Formula	Space group	System	Theory	Result
trigonal In5BN6	P3m1, No. 156	-	HSEsol	calculated smallest direct gap 0.734 eV
trigonal ordered Sn0.25Ge0.375Si0.375	P3m1, No. 156	-	MACE-MPA-0 (machine-learned potential)	bulk modulus B_0 62 GPa
orthorhombic InNa3Se2	Pmmm, No. 47	-	DFT-r2SCAN	formation energy -0.74 eV per atom
orthorhombic FeAuNi2	Pmma, No. 51	-	revPBE	electronic density of states near the Fermi level (within about 0.2 eV) 0.879 states/eV per atom; spin polarization around the Fermi energy -59.11 %; maximum local spin moment 3.064 μB
TiPt3Si4	Pm	at 4.5 GPa	DFT-PBE	electronic density of states near the Fermi level (within about 0.2 eV) 0.566 states/eV per atom
RbKVF5	C2/m	-	DFT-r2SCAN	maximum local spin moment 1.850 μB
trigonal ordered AlP0.5As0.5	P3m1, No. 156	uniaxially strained by +1.5% along [11-20], zero transverse strain	PET-OMat-S (machine-learned potential)	strain energy per atom 2.117 meV atom⁻¹; uniaxial stress σ (positive in tension) 2.012 GPa
orthorhombic PdPt3Si4	Amm2, No. 38	-	DFT (LDA)	electronic density of states near the Fermi level (within about 0.2 eV) 0.143 states/eV per atom